DFT results

Calculations on a sheet of Sn3TeSe8 [R-3m] (1 layer) with sX-LDA yield a computed band gap E$_{g}$ of 0.68 eV. Calculations on the (100) surface plane of Ni$_{2}$Si (dinickel silicide) [P4/nmm, No. 129] (8.5 Å slab) with PBEsol yield a D(E) averaged from about 0.2 eV below to about 0.2 eV above E$_{F}$ of 0.384 states/eV per atom. Calculations on LaHCl2 [Cmcm] with r2SCAN+D3(BJ) yield an average electron effective mass of 2.40 m₀. With PBEsol+D3(BJ), we obtain for V$_\text{Mg}^{0}$ (site 3 of 3) in Mg$_{3}$CdZn$_{2}$Se$_{6}$ [Cm, No. 8] (periodic cell with 36 atoms) (remark: doubtful: the moment doesn't fit the electron count, so bands are partly filled on this k-mesh) a cell spin magnetic moment of 1.516 μ_B and a highest spin moment of any atom of 0.161 μ_B. With PBEsol, we obtain for the (110) surface of LaZn4 [Cmcm] (10.6 Å film) a WF of 3.70 eV. Calculations on the (11-20) surface of AgCrTe2 [R-3m] (7.9 Å film) with r2SCAN+rVV10 yield a highest spin moment of any atom of 3.494 μ_B. Calculations on a sheet of Te2SeO7 [Pmn21] (1 layer) with SevenNet-l3i5+D3(BJ) (machine-learned potential) yield an energy of cleavage of 0.70 J/m². With v2-sregTM, we obtain for ScPdAu$_{4}$(010) [C2/m, No. 12] (4.3 Å slab) a D(E) averaged from about 0.2 eV below to about 0.2 eV above E$_{F}$ of 0.651 states/eV per atom.